Q: What does r²SCAN+rVV10 give for an isolated Ir adatom on F-passivated Si(111) with one F per top-layer Si atom (remark: the saddle lies beneath the surface; may depend on the cell and k-mesh; an idealized termination)?
A: The saddle-point height over the outermost atom of the clean surface, lowest-energy hopping path is -3.92 angstrom and the absolute Hirshfeld spin moment of the adatom at the saddle point of the easiest hop is 0.00 μ_B.